Calculated properties

| Formula | Space group | System | Functional | Remark | Result |
|---|---|---|---|---|---|
| cubic Tl2OsTi | F-43m | - | HSE | - | calculated energy band gap 0.00 eV |
| Hg3In3As2PSe3 | Cm | +3% biaxial strain in the (010) plane | r²SCAN | without LO-TO splitting | highest-frequency Γ mode without LO–TO splitting 303 cm^-1 |